First-principles data

MS0 gives a nickel dopant on an indium site in φ-AgIn<sub>2</sub> (space group I4/mcm, #140) (1 of 16 replaced) an electronic DOS in a window of about ±0.4 eV centered on the Fermi energy of 0.390 states/eV per atom.
r²SCAN+SOC gives a neutral Au vacancy (12-fold site) in Au3Al2 (space group R-3m) (35-atom cell) an electronic DOS in a window of about ±0.4 eV centered on the Fermi energy of 0.306 states/eV per atom.
HSE12 predicts that a neutral missing nitrogen atom (6-fold site) in Zr<sub>3</sub>TiNb<sub>3</sub>N<sub>8</sub> (space group R-3m, #166) (30-site supercell) (remark: doubtful: the cells may differ in a second way, such as a distortion that only some of them made, so their differences needn't come from the stated change) has an electronic DOS in a window of about ±0.4 eV centered on the Fermi energy of 0.260 states/eV per atom.
r²SCAN predicts that Si substituting for Ge in Mn2PtGe (space group P4/mmm) (1 in 8) has an electronic DOS in a window of about ±0.4 eV centered on the Fermi energy of 0.527 states/eV per atom, a DOS spin polarization near E<sub>F</sub> of -0.21 %, a net magnetic moment of the simulation cell (spin only) of 63.06 Bohr magnetons and a largest local magnetic moment (spin contribution) of 3.992 Bohr magnetons.
LDA gives a neutral missing germanium atom in Ti<sub>2</sub>Pd<sub>9</sub>Ge (space group P4/mmm, #123) (48-site supercell) an electronic DOS in a window of about ±0.4 eV centered on the Fermi energy of 0.492 states/eV per atom.
r²SCAN predicts that a cobalt dopant on an iron site in L10 NiFe (1 of 16 replaced) has an electronic DOS in a window of about ±0.4 eV centered on the Fermi energy of 0.594 states/eV per atom, a DOS spin polarization near E<sub>F</sub> of -56.77 %, a net magnetic moment of the simulation cell (spin only) of 55.83 Bohr magnetons and a largest local magnetic moment (spin contribution) of 2.984 Bohr magnetons.
r²SCAN predicts that a neutral vanadium-on-magnesium antisite in MgIn<sub>2</sub>VO<sub>6</sub> (space group R3, #146) (40-site supercell) (remark: doubtful: the run may have ended in a false, metastable or unconverged electronic or spin state) has an electronic DOS in a window of about ±0.4 eV centered on the Fermi energy of 0.218 states/eV per atom and a DOS spin polarization near E<sub>F</sub> of 100 %.
r²SCAN gives Ni<sub>6</sub>CuAgAl<sub>4</sub> (space group I4/mmm, #139) an electronic DOS in a window of about ±0.4 eV centered on the Fermi energy of 0.464 states/eV per atom, a polycrystalline shear modulus in the Voigt-Reuss-Hill approximation of 61.56 GPa, a Young's modulus (Voigt–Reuss–Hill average) of 164.9 GPa, a mixing energy relative to Ni<sub>3</sub>CuAl<sub>2</sub> and Ni<sub>3</sub>AgAl<sub>2</sub> in the P4/mmm structure of 22.31 meV atom⁻¹, a Poisson's ratio (Voigt–Reuss–Hill average) of 0.340 and a polycrystalline longitudinal elastic wave velocity v<sub>l</sub> of 5.881 km/s.
MS-PBEl predicts that InCu<sub>3</sub>O<sub>2</sub> (space group Ibam, #72) has an electronic DOS in a window of about ±0.4 eV centered on the Fermi energy of 0.141 states/eV per atom.
vdW-DF3-opt2 gives ZrNbCN (space group P3m1, #156) an electronic DOS in a window of about ±0.4 eV centered on the Fermi energy of 0.290 states/eV per atom.
PBEsol gives a neutral iron-on-gallium antisite in FeCo<sub>2</sub>Ga<sub>4</sub> (space group I4/mmm, #139) (28-site supercell) (remark: doubtful: two programs disagree under PBEsol) an electronic DOS in a window of about ±0.4 eV centered on the Fermi energy of 0.577 states/eV per atom, a net magnetic moment of the simulation cell (spin only) of 5.293 Bohr magnetons and a largest local magnetic moment (spin contribution) of 2.776 Bohr magnetons.
HSE06 predicts that As substituting for Si (site 1 of 3) in Sr4GaSi3 (space group Pmm2) (1 in 12) has an electronic DOS in a window of about ±0.4 eV centered on the Fermi energy of 0.293 states/eV per atom.